| compound | space group | theory | volume [Å³/atom] |
|---|---|---|---|
| Zr$_{2}$AsN | #123 | DFT-LDA | 15.8 |